Calculated properties

## BaHAt (space group P4/nmm), (100) surface, 11.8 Å film
r2SCAN meta-GGA results
surface energy: 0.37 J/m²

## LaPt2ZnSi(100) (space group P4/nmm), slab thickness = 8.4 Å
vdW-DF2 results
remark: doubtful: it includes the strain energy of another functional's geometry
surface energy: 0.78 J/m²

## VPt3Zn2(110) (space group P4/mmm), slab thickness = 7.8 Å
DFT (PBEsol) results
surface energy: 2.26 J/m²

## IrRhNi2(100) (space group I-4m2), slab thickness = 3.6 Å
DFT (PBEsol) results
surface energy: 2.80 J/m²

## PtPd5(11-20) (space group P-6m2), slab thickness = 8.2 Å
DFT (PBEsol) results
surface energy: 2.02 J/m²

## Ag3Cu2(110) (space group P4mm), slab thickness = 6.1 Å
DFT (PBEsol) results
surface energy: 1.28 J/m²

## InAlSb2(010) (space group Cm), slab thickness = 8.4 Å
MACE-MPA-0 (machine-learned potential) results
surface energy: 0.20 J/m²

## NiAl5 (space group P-3m1), (11-20) surface, 7.0 Å film
DFT (PBEsol) results
surface energy: 1.31 J/m²

## CoCu2Al4 (space group C2/m), (110) surface, 7.9 Å film
rev-vdW-DF2 results
remark: doubtful: it includes the strain energy of another functional's geometry
surface energy: 1.26 J/m²

## Sc2Te3(10-11) (space group R-3c), slab thickness = 8.9 Å
PET-OMat-S (machine-learned potential) results
surface energy: 0.57 J/m²

## RbAgS3(001) (space group C2/c), slab thickness = 10.5 Å
r2SCAN meta-GGA results
surface energy: 0.14 J/m²

## V2RhPd2(001) (space group I4/mmm), slab thickness = 9.4 Å
DFT (PBEsol) results
surface energy: 1.49 J/m²